Computed values

Q: What does LAK give for In₂Ga₃Al₃N₈ (indium gallium aluminum nitride) (Pm, No. 6) (Pm ordering, 67% unlike pairs) (remark: doubtful: it includes the strain energy of another functional's geometry)?
A: The total energy with respect to the Pm configuration with 60% unlike-atom pairs is -0.897 meV per atom.